| Crystal | Case | Method | Remark | Result |
|---|---|---|---|---|
| bcc-Mo Σ17(530)[001] STGB (solute: Sn) | 1.15 solute atoms/nm² | PBEsol | the same calculation in r2SCAN missed its lab check | segregation energy at the most favorable segregation site, referenced to the lowest-energy bulk Mo site (negative means segregation is favorable) -0.77 eV |
| F diffusion along the coincidence interface of Mo(110) with Si-terminated 3C-SiC(111) | 6:5 heterointerface supercell, azimuthal angle 19.5°, misfit strain of 2.3% and 0.2% accommodated in SiC | PBEsol | the same calculation in r2SCAN missed its lab check; an idealized interface | segregation energy referenced to the solute's lowest-energy site in bulk Mo (negative values favor segregation) -2.37 eV |
| Re diffusion along the coincidence interface of Mo(001) with TiN(001) | 8:9 heterointerface supercell, azimuthal angle 45°, misfit strain of -0.7% and -0.7% accommodated in TiN | RPBE | the same calculation in r2SCAN missed its lab check; an idealized interface | segregation energy referenced to the solute's lowest-energy site in bulk Mo (negative values favor segregation) -0.66 eV |